Calculated properties

Compound & Space group & Case & Method & Remark & Result \\
\hline
CrTiP & P$\bar{6}$2m & - & r²SCAN & - & thermal pressure coefficient along the a axis at 300 K 5.3 MPa/K; thermal pressure slope ∂P$_{th}$/∂T along b at 300 K 5.3 MPa/K; c-axis thermal pressure coefficient at 300 K 7.5 MPa/K \\
CdCu$_2$GeTeS$_3$ & Cm & holes & r2SCAN+SOC & The undoped crystal's own electrons and holes change the coefficient by 10 μV/K or more up to 10¹⁸ per cm³ at 600 K and up to 10¹⁹ at 900 K, and the second set's often at heavier doping and lower temperature too. Those values, of which some even have their sign reversed, hang on the gap, and on giving electrons and holes the same relaxation time. r2SCAN usually makes a gap too narrow. HSE06 gives these bands a gap of 1.17 eV & Seebeck coefficient α for a doping density of 1e+18/cm³ at 900 K -138 μV K⁻¹; Seebeck coefficient α for a doping density of 1e+19/cm³ at 900 K 320 μV K⁻¹; Seebeck coefficient α for a doping density of 1e+20/cm³ at 900 K 350 μV K⁻¹; Seebeck coefficient α for a doping density of 1e+21/cm³ at 900 K 172 μV K⁻¹ \\
zirconium disulphide (ZrS$_2$) & R$\bar{3}$m & - & HSE06+SOC & - & undoped Seebeck coefficient at 900 K in the density-of-states scattering model -420 μV K⁻¹ \\
TaAgTeO$_6$ & P$\bar{3}$1c & - & r²SCAN & - & Ag-projected ⟨ω$_{ph}$⟩ 72 1/cm; Ta-projected ⟨ω$_{ph}$⟩ 159 1/cm; Te-projected ⟨ω$_{ph}$⟩ 244 1/cm; O-projected ⟨ω$_{ph}$⟩ 459 1/cm \\